Crystal  Symmetry  System  Method  Mean electron effective mass [m_e]
AgClH2O  Pmma, #51  +1% equibiaxial strain in (001)  r2SCAN meta-GGA  0.38